triclinic Pd15MnAsS15 [P1, triclinic], (112) slab; DFT (r2SCAN); γ_surf: 0.88 J/m^2
monoclinic OsPdSbTe3 [P2_1, monoclinic], (100) slab; DFT (r2SCAN); γ_surf: 0.66 J/m^2
trigonal Al2TeO6 [P321, trigonal], (30-32) slab; DFT (r2SCAN); γ_surf: 1.60 J/m^2
cubic Os4Ta3Li [Im-3m, cubic], (321) slab; DFT (r2SCAN); γ_surf: 3.24 J/m^2
Sr4GeN4 [C2/c], (110) surface; DFT (r2SCAN); γ_surf: 0.86 J/m^2
monoclinic Al5BeAg5CaTe12 [C2, monoclinic], (001) slab; DFT (r2SCAN); γ_surf: 0.29 J/m^2
SrLaGaO4 [Cmcm], (001) surface; DFT (r2SCAN) (remark: may be polar); γ_surf: 2.30 J/m^2
CoAlGeO5 [Cc], (010) surface, no spin; DFT (r2SCAN); γ_surf: 2.24 J/m^2
NaLiCdSiTe4 [I-4], (100) surface; r2SCAN+rVV10; γ_surf: 0.39 J/m^2
MgIn2O4 [P4122], (211) surface; DFT (r2SCAN) (remark: may be polar); γ_surf: 1.54 J/m^2
orthorhombic AlLi3P2 [Cmce, orthorhombic], (010) slab; r2SCAN+rVV10; γ_surf: 0.80 J/m^2
TiMo2B2 [P4/mbm], (221) surface; DFT (r2SCAN); γ_surf: 3.34 J/m^2
orthorhombic Ga4La3Ba [Pmmn, orthorhombic], (001) slab; DFT (r2SCAN); γ_surf: 0.19 J/m^2
triclinic SrBi6O20P4 [P-1, triclinic], (101) slab; DFT (r2SCAN); γ_surf: 0.67 J/m^2
CsInO2 [I-42d], (112) surface; DFT (r2SCAN); γ_surf: 0.83 J/m^2
trigonal Ir9La4Si2 [P-3m1, trigonal], (10-12) slab; r2SCAN+rVV10; γ_surf: 2.11 J/m^2
rhombohedral Al7ScO12 [R3, rhombohedral], (10-11) slab; DFT (r2SCAN); γ_surf: 1.97 J/m^2
tetragonal Pa2GeSe [I4_1/amd, tetragonal], (100) slab; r2SCAN+rVV10; γ_surf: 1.26 J/m^2
tetragonal Ga6VTi [P4/mmm, tetragonal], (112) slab; r2SCAN+rVV10; γ_surf: 1.49 J/m^2
rhombohedral AlCoFe3Si3 [R3, rhombohedral], (10-11) slab; DFT (r2SCAN); γ_surf: 2.15 J/m^2
orthorhombic Rh2BeO4 [Pnma, orthorhombic], (120) slab; DFT (r2SCAN); γ_surf: 2.29 J/m^2
orthorhombic copper(I) iodide [Cmcm, orthorhombic], (021) slab; r2SCAN+rVV10 (remark: perhaps lowered by a distortion); γ_surf: 0.16 J/m^2
hexagonal Nb3SrO6 [P6_3/mcm, hexagonal], (0001) slab; DFT (r2SCAN); γ_surf: 1.10 J/m^2
hexagonal W26C27 [P-6m2, hexagonal], (11-20) slab; DFT (r2SCAN); γ_surf: 3.73 J/m^2